Simulation summary

| Formula | Space group | System | Method | Result |
|---|---|---|---|---|
| orthorhombic Sc4Y3N7 | Immm | S at the N position (site 3 of 4), site fraction 1/14 | r²SCAN | a-axis length 3.328 Å; lattice constant b 4.771 Å; c-axis length 23.46 Å; average nearest-neighbor distance at the 6-coordinate dopant site 2.542 Å; change in cell volume per atom 3.451 % |
| NiAs-type PtSn | P63/mmc | Bi substituting for Sn, 1 in 16 | r²SCAN | a-axis length 4.156 Å; c-axis length 5.484 Å; average nearest-neighbor distance at the 6-coordinate dopant site 2.828 Å; change in cell volume per atom 0.841 % |
| orthorhombic ZrMnCu2S4 | Fmm2 | - | GGA-PBEsol | a-axis length 7.629 Å; lattice constant b 7.646 Å; c-axis length 10.65 Å |
| trigonal InSiTe3 | P-31m | Cu at the In position, site fraction 1/6 | r²SCAN+rVV10 | a-axis length 7.015 Å; c-axis length 7.200 Å; average nearest-neighbor distance at the 6-coordinate dopant site 2.840 Å; change in cell volume per atom -2.192 % |
| antifluorite Mg2Ge | Fm-3m | S substituting for Ge, 6.25% S | r²SCAN | a-axis length 6.359 Å; average nearest-neighbor distance at the 8-coordinate dopant site 2.846 Å; change in cell volume per atom -0.364 % |
| B2 FeSi | - | Sn at the Fe position, 12.5% Sn doping | r²SCAN | a-axis length 2.848 Å; average nearest-neighbor distance at the 8-coordinate dopant site 2.659 Å; change in cell volume per atom 13.93 % |
| tetragonal NbCs2SeCl5 | I4mm | - | r²SCAN | a-axis length 7.412 Å; c-axis length 10.53 Å |
| orthorhombic MoTaS2Se2 | Pmc2_1 | - | r²SCAN+D3(BJ) | a-axis length 3.321 Å; lattice constant b 5.747 Å; c-axis length 12.68 Å; calculated density 6.850 g/cm^3; average nearest-neighbor distance ⟨dNN⟩ 2.462 Å; mean layer spacing 6.338 Å |
| Cu3Sn | P63/mmc | Sc substituting for Sn, 1 in 6 | r²SCAN | a-axis length 5.513 Å; c-axis length 4.268 Å; average nearest-neighbor distance at the 12-coordinate dopant site 2.762 Å; change in cell volume per atom 0.027 % |
| L12 Ir3Ti | - | Pt at the Ti position, site fraction 1/8 | r²SCAN | a-axis length 3.855 Å; average nearest-neighbor distance at the 12-coordinate dopant site 2.718 Å; change in cell volume per atom 0.272 % |
| Li2SiO3 | Cmc21 | Ge substituting for Si, 1 in 6 | r²SCAN | a-axis length 9.386 Å; lattice constant b 5.369 Å; c-axis length 4.693 Å; average nearest-neighbor distance at the 4-coordinate dopant site 1.760 Å; change in cell volume per atom 1.409 % |
| eulytite (Bi4Si3O12) | - | Cd at the Bi position, site fraction 1/8 | r²SCAN | a-axis length 10.26 Å; average nearest-neighbor distance at the 3-coordinate dopant site 2.259 Å; change in cell volume per atom -1.550 % |